First-principles data

r²SCAN predicts that InAu2Te (space group P4/mmm, #123) has an electrons per atom (filled shells, Au 5d) of 9.6, a band centre from the Fermi level (filled shells, Au 5d) of -4.64 eV, an electrons per atom (filled shells, In 5s) of 1.6, a band centre from the Fermi level (filled shells, In 5s) of -4.99 eV, an electrons per atom (filled shells, In 5p) of 1.8 and a band centre from the Fermi level (filled shells, In 5p) of -3.68 eV.
r²SCAN gives CsAl3(Se2O5)3(SeO3)2 (space group P-62c) an electron mass (in the ab plane) of 7.7 m_e and an electron mass (along c) of 3.5 m_e.
r²SCAN gives Ti2HfCeO8 (space group I-4, #82) a formation energy of -3.49 eV per atom.
r²SCAN gives Ni2PrSb2 (space group I4/mmm, #139) a mean Bader basin volume (Pr) of 21.8 Å³, a mean Bader basin volume (Ni) of 14.8 Å³ and a mean Bader basin volume (Sb) of 24.9 Å³.
r²SCAN predicts that Zr2ON2 (space group P1) has a bulk over shear modulus of 2.14, a longitudinal sound speed of 7.74 km/s, a transverse sound speed of 4.15 km/s, a mean sound speed of 4.64 km/s, a Debye temperature of 587 K and a minimum lattice thermal conductivity of 1.6 W/(m K).
HSE predicts that Li6CrBr8 (space group I4/mmm) has a computed least direct gap of 2.73 eV.
r2SCAN+U+rVV10 gives VTl2KCl6 (space group R-3, #148) a sizes of spin moments (with spin-orbit coupling, V) of 1.75 μB and a net spin moment (with spin-orbit coupling) of 2.00 μB per formula unit.
r²SCAN gives LaRb2AtO6 (space group R-3m, #166) an electrons per atom (filled shells, Rb 4p) of 6.0, a band centre from the valence band top (filled shells, Rb 4p) of -9.26 eV, an electrons per atom (filled shells, La 5d) of 1.2, a band centre from the valence band top (filled shells, La 5d) of -2.63 eV, an electrons per atom (filled shells, La 4f) of 0.2 and a band centre from the valence band top (filled shells, La 4f) of -1.62 eV.
r²SCAN gives ordered Mg0.5Zn0.5O (space group Pna2_1, #33) an elastic constant (C44) of 47.0 GPa, an elastic constant (C55) of 46.5 GPa and an elastic constant (C66) of 44.8 GPa.
r²SCAN predicts that GaCoMg (space group Imma, #74) has a quadrupole coupling size (Co) of 14.9 MHz, a highest NQR line (Co) of 3.14 MHz, a field gradient Vzz (Ga) of -8.36 ×10²¹ V/m², a field gradient's asymmetry (Ga) of 0.81, a quadrupole coupling size (Ga) of 34.6 MHz and a highest NQR line (Ga) of 19.1 MHz.
r²SCAN predicts that Sb-121 Moessbauer spectrometry of GaAu3Sb (space group P2_1/m, #11) has an isomer shift against InSb (Sb) of -0.82 mm/s, a quadrupole coupling (Sb) of 5.92 mm/s, a field gradient Vzz (Sb) of -13.5 ×10²¹ V/m² and a field gradient's asymmetry (Sb) of 0.59.
r²SCAN predicts that Al10Pd2Sr (space group Cmcm, #63) has a field gradient Vzz (Sr) of -0.86 ×10²¹ V/m², a field gradient's asymmetry (Sr) of 0.40, a quadrupole coupling size (Sr) of 6.36 MHz, a highest NQR line (Sr) of 1.05 MHz, a field gradient Vzz (Pd) of 1.57 ×10²¹ V/m² and a field gradient's asymmetry (Pd) of 0.83.